Computed values

Crystal & Symmetry & Method & Remark & Energy of mixing ΔE_mix (reference states: BaGa2SiSe6 and BaAl2SiSe6, both in space group P1) [meV per atom] \\
\hline
BaAlGaSiSe6 & P1, #1 & HSE06 & doubtful: it includes the strain energy of another functional's geometry & 0.924 \\